{"formula": "Co3(BO3)2 kotoite(011) surface", "case": "O-terminated, with CoO beneath, from the bulk band edges", "xc": "r2SCAN+U", "VBM depth below vacuum [eV]": 6.1}
{"formula": "BaTi4(PO4)6(10-11) surface", "sg": "R-3", "case": "O-terminated, with O, PO2 and Ti beneath, from the bulk band edges", "xc": "DFT-r2SCAN", "VBM depth below vacuum [eV]": 10.3}
{"formula": "Ag2InSbS4(100) surface", "sg": "Pmn2_1", "case": "Ag-terminated, with S beneath, from the bulk band edges", "xc": "r2SCAN+rVV10", "VBM depth below vacuum [eV]": 6.7}
{"formula": "SrSi2B2O8", "sg": "Pnma", "case": "(101) surface, ending in half a plane of O over Sr, from the bulk band edges", "xc": "DFT-r2SCAN", "VBM depth below vacuum [eV]": 7.0}
{"formula": "Y3InO6(14-50) surface", "sg": "R-3", "case": "O-terminated, with YO beneath, from the bulk band edges", "xc": "DFT-HSE06", "VBM depth below vacuum [eV]": 5.9}
{"formula": "C9H6CoN6O2", "sg": "C2/m", "case": "(40-1) surface, ending in N (out of C2H4N) over 3 N (out of C2N3), 2 C (out of C2N3), H2N, N, 2 O, C, C2H4 (out of C2H4N) and 2 C, from the bulk band edges", "xc": "r2SCAN+rVV10", "VBM depth below vacuum [eV]": 5.7}
{"formula": "BiTa3O9", "sg": "P21/m", "case": "(10-2) surface, ending in 2 O over 2 O and O, from the bulk band edges", "xc": "DFT-r2SCAN", "VBM depth below vacuum [eV]": 7.9}
{"formula": "Ba2VSi2O8(110) surface", "sg": "P4bm", "case": "SiO-terminated, with 2 O beneath, from the bulk band edges", "xc": "r2SCAN+U", "VBM depth below vacuum [eV]": 5.3}
{"formula": "Bi3AsSe3(001) surface", "sg": "P2_1/m", "case": "BiSe-terminated, with Se beneath, from the bulk band edges", "xc": "r2SCAN+rVV10", "VBM depth below vacuum [eV]": 5.0}
{"formula": "NH4LiSO4", "sg": "Pna21", "case": "(110) surface, ending in O over 2 H, from the bulk band edges", "xc": "DFT-r2SCAN", "VBM depth below vacuum [eV]": 6.8}
{"formula": "Na2Mn3Cl8(10-11) surface", "sg": "R-3m", "case": "terminated by a half layer of Cl, with Na beneath, from the bulk band edges", "xc": "DFT-HSE06", "VBM depth below vacuum [eV]": 7.8}
{"formula": "Ge2SeS3(40-1) surface", "sg": "Cm", "case": "S-terminated, with S beneath, from the bulk band edges", "xc": "r2SCAN+rVV10", "VBM depth below vacuum [eV]": 6.6}
{"formula": "chalcopyrite ZnSiAs2(101) surface", "sg": "I-42d", "case": "terminated by a half layer of As, with Zn beneath, from the bulk band edges", "xc": "DFT-HSE06", "VBM depth below vacuum [eV]": 5.0}
{"formula": "YAlO3(010) surface", "sg": "Cmcm", "case": "terminated by 2 Al, with 2 O beneath, from the bulk band edges", "xc": "DFT-r2SCAN", "VBM depth below vacuum [eV]": 6.8}
{"formula": "(NH4)2PaF7(001) surface", "sg": "P2_1/c", "case": "terminated by a half layer of H, with H beneath, from the bulk band edges", "xc": "DFT-HSE06", "VBM depth below vacuum [eV]": 9.0}
{"formula": "Zn2SnGeAs4(110) surface", "sg": "I-4", "case": "ZnSnAs2-terminated, with As beneath, from the bulk band edges", "xc": "DFT-HSE06", "VBM depth below vacuum [eV]": 5.2}
{"formula": "alpha-Y2Si2O7", "sg": "P-1", "case": "(01-1) surface, ending in O over YO, from the bulk band edges", "xc": "DFT-r2SCAN", "VBM depth below vacuum [eV]": 6.8}
{"formula": "Ba3Zr2MoO9(100) surface", "sg": "C2/m", "case": "terminated by a half layer of O, with BaZrO beneath, from the bulk band edges", "xc": "DFT-HSE06", "VBM depth below vacuum [eV]": 4.8}
{"formula": "Ca2PtRhO6", "sg": "C2/m", "case": "(001) surface, ending in O over Pt, from the bulk band edges", "xc": "DFT-HSE06", "VBM depth below vacuum [eV]": 7.6}
{"formula": "MgBeO2(110) surface", "sg": "Pna2_1", "case": "O-terminated, with Be, O and Mg beneath, from the bulk band edges", "xc": "DFT-r2SCAN", "VBM depth below vacuum [eV]": 6.7}
{"formula": "C12H8Br2FeN4(010) surface", "sg": "Pnnm", "case": "N-terminated, with H beneath, from the bulk band edges", "xc": "r2SCAN+rVV10", "VBM depth below vacuum [eV]": 5.5}
{"formula": "CuSeO4(120) surface", "sg": "P2_1/m", "case": "O-terminated, with O beneath, from the bulk band edges", "xc": "DFT-r2SCAN", "VBM depth below vacuum [eV]": 7.7}
{"formula": "monoclinic V2O3(100) surface", "case": "O-terminated, with V beneath, from the bulk band edges", "xc": "r2SCAN+U", "VBM depth below vacuum [eV]": 4.2}
{"formula": "Rb3Tm2Cu4Br13", "sg": "Pn-3", "case": "(100) surface, ending in Br (out of Rb3Br5) over 2 Cu, from the bulk band edges", "xc": "DFT-HSE06", "remark": "4f levels left out", "VBM depth below vacuum [eV]": 6.7}
{"formula": "BiAsSe3(0001) surface", "sg": "R3m", "case": "Se-terminated, with As beneath, from the bulk band edges", "xc": "r2SCAN+rVV10", "VBM depth below vacuum [eV]": 5.6}
{"formula": "Nd4Ni3O8(101) surface", "sg": "I4/mmm", "case": "NiO-terminated, with O beneath, from the bulk band edges", "xc": "r2SCAN+U", "remark": "4f levels left out", "VBM depth below vacuum [eV]": 4.6}
{"formula": "FeTi2O2(PO4)2(100) surface", "sg": "P2_1/c", "case": "terminated by a half layer of Fe, with O beneath, from the bulk band edges", "xc": "r2SCAN+U", "VBM depth below vacuum [eV]": 6.5}
{"formula": "BaTi2O5(100) surface", "sg": "C2", "case": "O-terminated, with Ba beneath, from the bulk band edges", "xc": "DFT-r2SCAN", "VBM depth below vacuum [eV]": 6.2}
{"formula": "hexagonal elpasolite Cs2NaAlF6(0001) surface", "case": "terminated by a half layer of Na, with Cs beneath, from the bulk band edges", "xc": "DFT-HSE06", "VBM depth below vacuum [eV]": 7.7}
{"formula": "YAgTe2(101) surface", "sg": "P-42_1m", "case": "Te-terminated, with AgTe beneath, from the bulk band edges", "xc": "r2SCAN+rVV10", "VBM depth below vacuum [eV]": 5.2}
{"formula": "Ga2SnTe(110) surface", "sg": "I-42d", "case": "Ga2SnTe-terminated, with Ga2SnTe beneath, from the bulk band edges", "xc": "DFT-HSE06", "VBM depth below vacuum [eV]": 4.7}
{"formula": "Na14Mn2O9(2-1-11) surface", "sg": "P-3", "case": "Na-terminated, with Na and Na3Mn beneath, from the bulk band edges", "xc": "DFT-HSE06", "VBM depth below vacuum [eV]": 2.7}